Simulation summary

Compound  Symmetry  Case  Method  Remark  Work function φ [eV]
Cr2Te2BrI  Pmm2  sheet, 2 layers  HISS  doubtful: this k-mesh is coarse for a metal  5.94